Computed values

Al6BP7 (R3m), neutral P vacancy (VP) (site 4 of 7), 56-atom cell, from the pure elements; MACE-MPA-0+D3(BJ) (machine-learned potential); E_f: 3.2 eV
Ta7W5 (Cmmm); mBEEF; DOS within ~0.4 eV of EF: 0.812 states/eV per atom
In5N2PAs2 (Imm2); DFT (PBEsol); volume per atom: 22 Å³ per atom
Pd5Cu2Sb (Fmmm), Zn incorporated on the Cu sublattice (ZnCu), 1 in 8; r2SCAN meta-GGA; DOS within ~0.4 eV of EF: 0.448 states/eV per atom